Computed values

rock salt ScN, (001) surface plane, 17.9 Å thick by PBEsol → surface energy 1.3 J m-2
MnFe2 [Fmmm, No. 69], (001) surface plane, 12.1 Å thick by PET-OMat-S (machine-learned potential) → surface energy 2.5 J m-2
PdNiGe2 [Pmn21, No. 31], (100) surface plane, 5.3 Å thick by PET-OMat-S (machine-learned potential) → surface energy 1.0 J m-2
SrAg2 [Imma, No. 74], (110) surface plane, 8.0 Å thick by PBEsol → surface energy 0.9 J m-2
FeB-type TiSi [Pnma], (010) surface, 7.3 Å film by PET-MAD-S 1.6 (machine-learned potential) → surface energy 2.0 J m-2
CuAlNCl [P3m1, No. 156], (11-20) surface plane, 9.7 Å thick by SevenNet-l3i5+D3(BJ) (machine-learned potential) → surface energy 1.1 J m-2
In3P2Sb [I-4m2, No. 119], (100) surface plane, 10.8 Å thick by PBEsol → surface energy 0.5 J m-2
BaNbMnAs2 [I-4m2, No. 119], (100) surface plane, 8.0 Å thick by PBE (remark: doubtful: it includes the strain energy of another functional's geometry) → surface energy 1.1 J m-2